Calculated properties

| formula | system | theory | remark | result |
|---|---|---|---|---|
| amorphous Ga-Zn oxide (Ga:Zn = 5:1) | Ga atom (bonded to 5 O; 3.87 Å from the defect) at an O vacancy (charge +2; the missing O was bonded to 3 Ga and 1 Zn; nearest metals Zn at 2.3 Å, Ga at 2.4 Å, Ga at 2.5 Å, Ga at 2.6 Å and Ga at 3.2 Å) | r2SCAN meta-GGA | not checked against measurements; a learned potential made the glass; includes a lasting rearrangement of the glass; without the cell's charged background, about 0.2 eV higher per unit of positive charge; with the core hole its sign may differ | initial-state Ga 1s binding-energy shift (relative to its element's mean in the defect-free film) -0.01 eV; initial-state Ga 1s binding-energy shift (relative to the same atom without the defect) 0.04 eV |
| amorphous In-Ga oxide (In:Ga = 1:5) | Ga atom (bonded to 4 O; 3.79 Å from the defect) at an O vacancy holding one H (charge -1; as H on metal; the missing O was bonded to 1 In and 2 Ga; nearest metals Ga at 1.6 Å, In at 1.7 Å, Ga at 2.2 Å, Ga at 3.3 Å and In at 3.4 Å) | r2SCAN meta-GGA | not checked against measurements; a learned potential made the glass; metals trap two of the electrons, and in HSE06 such forms are almost never as stable as charge +1; includes a lasting rearrangement of the glass; without the cell's charged background, about 0.2 eV higher per unit of positive charge; with the core hole its sign may differ | initial-state Ga 1s binding-energy shift (relative to its element's mean in the defect-free film) 0.14 eV; initial-state Ga 1s binding-energy shift (relative to the same atom without the defect) -0.21 eV |
| a-GaZnO (Ga:Zn = 2:1) | Ga atom (bonded to 4 O; to 5 O without the defect; 2.77 Å from the defect) at an O vacancy with one H 4.1 Å away (charge -1; as H on metal; the missing O was bonded to 2 Ga and 1 Zn; the metals nearest to the vacant site are Zn at 1.3 Å, Ga at 1.4 Å, Ga at 2.5 Å, Ga at 3.3 Å and Ga at 3.7 Å) | r2SCAN meta-GGA | not checked against measurements; a learned potential made the glass; metals trap two of the electrons; includes a lasting rearrangement of the glass; without the cell's charged background, about 0.2 eV higher per unit of positive charge; with the core hole its sign may differ | initial-state Ga 1s binding-energy shift (relative to its element's mean in the defect-free film) -0.10 eV; initial-state Ga 1s binding-energy shift (relative to the same atom without the defect) 0.00 eV |
| amorphous indium gallium zinc oxide with an atomic ratio of In:Ga:Zn = 1:2:1 | Ga atom (bonded to 4 O; 3.97 Å from the defect) at an O vacancy holding one H (charge +1; as H on metal; the missing O was bonded to 1 In and 2 Ga; nearest metals Ga at 1.9 Å, In at 2.1 Å, Ga at 2.4 Å, Zn at 2.8 Å and In at 3.6 Å) | r2SCAN meta-GGA | not checked against measurements; a learned potential made the glass; without the cell's charged background, about 0.2 eV higher per unit of positive charge; with the core hole its sign may differ | initial-state Ga 1s binding-energy shift (relative to its element's mean in the defect-free film) -0.08 eV; initial-state Ga 1s binding-energy shift (relative to the same atom without the defect) 0.08 eV |
| InGaZnO$_{4}$ (amorphous) | Ga atom (bonded to 4 O; 3.26 Å from the defect) at interstitial H (charge -1; as H on metal; nearest metals In at 1.8 Å, In at 2.2 Å, Zn at 2.4 Å, Ga at 3.1 Å and Ga at 3.3 Å) | r2SCAN meta-GGA | not checked against measurements; a learned potential made the glass; usually not the lowest form at this charge; includes a lasting rearrangement of the glass; without the cell's charged background, about 0.2 eV higher per unit of positive charge; with the core hole its sign may differ | initial-state Ga 1s binding-energy shift (relative to its element's mean in the defect-free film) 0.20 eV; initial-state Ga 1s binding-energy shift (relative to the same atom without the defect) 0.12 eV |
| Ga$_{2}$O$_{3}$ (amorphous) | Ga atom (bonded to 4 O and 1 H; to 5 O without the defect; 1.92 Å from the defect) at an O vacancy holding two H (charge +2; as one H on metal and a hydroxyl; the missing O was bonded to 3 Ga; nearest metals Ga at 1.7 Å, Ga at 2.1 Å, Ga at 2.9 Å, Ga at 3.3 Å and Ga at 3.4 Å) | r2SCAN meta-GGA | not checked against measurements; a learned potential made the glass; without the cell's charged background, about 0.2 eV higher per unit of positive charge; with the core hole its sign may differ | initial-state Ga 1s binding-energy shift (relative to its element's mean in the defect-free film) 0.54 eV; initial-state Ga 1s binding-energy shift (relative to the same atom without the defect) 0.50 eV |
| a-GaZnO (Ga:Zn = 1:2) | Ga atom (bonded to 4 O; 3.24 Å from the defect) at interstitial H (charge -1; as H on metal; nearest metals Zn at 1.6 Å, Zn at 2.0 Å, Zn at 2.4 Å, Ga at 2.5 Å and Ga at 2.9 Å) | r2SCAN meta-GGA | not checked against measurements; a learned potential made the glass; usually not the lowest form at this charge; includes a lasting rearrangement of the glass; without the cell's charged background, about 0.2 eV higher per unit of positive charge; with the core hole its sign may differ | initial-state Ga 1s binding-energy shift (relative to its element's mean in the defect-free film) -0.07 eV; initial-state Ga 1s binding-energy shift (relative to the same atom without the defect) -0.36 eV |
| a-InGaO (In:Ga = 3:1) | Ga atom (neighbours O at 1.87, 1.93, 1.96 and 1.96 Å; H at 1.73 Å; nearest metal Ga at 3.03 Å; 1.72 Å from the defect) at interstitial H (charge -1; as H on metal; nearest metals Ga at 1.7 Å, In at 2.3 Å, Ga at 2.9 Å, Ga at 3.2 Å and In at 3.3 Å) | r2SCAN meta-GGA | not checked against measurements; a learned potential made the glass; usually not the lowest form at this charge; without the cell's charged background, about 0.2 eV higher per unit of positive charge; with the core hole its sign may differ | initial-state Ga 1s binding-energy shift (relative to its element's mean in the defect-free film) -0.33 eV; initial-state Ga 1s binding-energy shift (relative to the same atom without the defect) -0.16 eV |
| amorphous Ga-Zn oxide (Ga:Zn = 1:1) | Ga atom (bonded to 4 O; 3.65 Å from the defect) at an O vacancy holding two H (charge 0; as two H on metals; the missing O was bonded to 2 Ga and 1 Zn; nearest metals Ga at 1.7 Å, Ga at 2.9 Å, Ga at 3.1 Å, Zn at 3.6 Å and Ga at 3.7 Å) | r2SCAN meta-GGA | not checked against measurements; a learned potential made the glass; includes a lasting rearrangement of the glass; with the core hole its sign may differ | initial-state Ga 1s binding-energy shift (relative to its element's mean in the defect-free film) -0.17 eV; initial-state Ga 1s binding-energy shift (relative to the same atom without the defect) 0.02 eV |
| amorphous In-Ga oxide (In:Ga = 2:1) | Ga atom (bonded to 4 O; 3.22 Å from the defect) at an O vacancy with one H 4.4 Å away (charge +1; as H on metal; the missing O was bonded to 1 In and 2 Ga; the metals nearest to the vacant site are Ga at 2.1 Å, Ga at 2.5 Å, In at 2.7 Å, In at 3.1 Å and Ga at 3.2 Å) | r2SCAN meta-GGA | not checked against measurements; a learned potential made the glass; without the cell's charged background, about 0.2 eV higher per unit of positive charge; with the core hole its sign may differ | initial-state Ga 1s binding-energy shift (relative to its element's mean in the defect-free film) 0.11 eV; initial-state Ga 1s binding-energy shift (relative to the same atom without the defect) 0.05 eV |
| amorphous indium gallium zinc oxide with an atomic ratio of In:Ga:Zn = 1:1:2 | Ga atom (bonded to 4 O and 1 H; to 4 O without the defect; 1.72 Å from the defect) at an O vacancy holding one H (charge -1; as H on metal; the missing O was bonded to 1 In, 1 Ga and 2 Zn; nearest metals In at 1.7 Å, Zn at 2.1 Å, Zn at 2.2 Å, Ga at 2.6 Å and Ga at 3.5 Å) | r2SCAN meta-GGA | not checked against measurements; a learned potential made the glass; metals trap two of the electrons, and in HSE06 such forms are almost never as stable as charge +1; without the cell's charged background, about 0.2 eV higher per unit of positive charge; with the core hole its sign may differ | initial-state Ga 1s binding-energy shift (relative to its element's mean in the defect-free film) 0.33 eV; initial-state Ga 1s binding-energy shift (relative to the same atom without the defect) -0.05 eV |
| amorphous indium gallium zinc oxide with an atomic ratio of In:Ga:Zn = 1:3:2 | Ga atom (neighbours O at 1.81, 1.89, 1.89, 1.92 and 2.35 Å; nearest metal Zn at 2.76 Å), defect-free, quenched sample 6 | r2SCAN meta-GGA | not checked against measurements; a learned potential made the glass | initial-state Ga 1s binding-energy shift (relative to its element's mean in the defect-free film) -0.30 eV |